Simulation summary

Calculations on Cs2NiF5 (P4/mmm) with PBEsol yield an E_f of -2.32 eV per atom.
Calculations on CdSbSe2I (C2/m) with HSE06 yield an E_f of -0.50 eV per atom.
With r2SCAN+SOC, we obtain for AsSb2Se4 (R-3m) (remark: doubtful: it includes the strain energy of another functional's geometry) an E_f of -0.09 eV per atom.
With PBEsol, we obtain for Ba6Pd5O15 (R32) an E_f of -1.63 eV per atom.
Calculations on W2AuSe4 (Fd-3m) with r2SCAN yield an E_f of 0.07 eV per atom.
With HSE06, we obtain for Pd4NiCuGa2 (P4/mmm) an E_f of -0.58 eV per atom.
With PBEsol, we obtain for Na2SnH5F (I4mm) an E_f of -0.37 eV per atom.
With PBEsol, we obtain for Na4K2I5Cl (C2/m) an E_f of -1.52 eV per atom.
Calculations on Ge2SSe (R3m) with rVV10 yield an E_f of -0.30 eV per atom.
With r2SCAN, we obtain for PtCo4Ni3 (Pmm2) an E_f of -0.02 eV per atom.
Calculations on BaCaCo2Si2 (P4mm) with PBEsol yield an E_f of -0.53 eV per atom.
Calculations on Sr2SI2 (R-3m) with PBEsol+D3(BJ) yield an E_f of -2.19 eV per atom.
With mBEEF, we obtain for LiAgMoO4 (I-4) an E_f of -1.91 eV per atom.
Calculations on PbCd2Se3 (C2/c) with r2SCAN yield an E_f of -0.65 eV per atom.
With rVV10, we obtain for C16H4F6N2S2 (P-1) an E_f of -0.39 eV per atom.
With r2SCAN, we obtain for Sc4GeSe3 (Cmmm) an E_f of -1.68 eV per atom.